Task: estimate the MS2 result for trigonal As$_2$PTe$_3$ (P$\bar{3}$m1, #164).
Answer: density of states N(E) averaged over approximately E$_F$ ± 0.4 eV 0.192 states/eV per atom